Computed values

the hexagonal Ni₃N (0001)/cubic BP (110) interface was studied in r2SCAN+rVV10 (remark: this method failed a lab check: work of separation), where its work per unit area to separate the interface into two free surfaces equals 3.40 J m-2.
the scheelite CaWO₄ (001)/tetragonal SrWO₄ (001) interface was studied in r2SCAN+rVV10, where its work per unit area to separate the interface into two free surfaces equals 1.47 J m-2, its d_min (film–substrate) equals 2.42 Å and its potential step due to the interface dipole equals 0.481 eV.
Within r2SCAN+rVV10, Pm-3m BaZrO3(100) on Fd-3m Ge(110), fit 4 is found to have a work per unit area to separate the interface into two free surfaces of 0.694 J m-2, a d_min (film–substrate) of 1.84 Å and a potential step due to the interface dipole of -1.14 eV.
Within r2SCAN+rVV10, Fm-3m Pt(111) on Pnma Ru2Si(100) is found to have a work per unit area to separate the interface into two free surfaces of 4.50 J m-2, a d_min (film–substrate) of 2.32 Å and a contact potential V_c of 1.01 eV.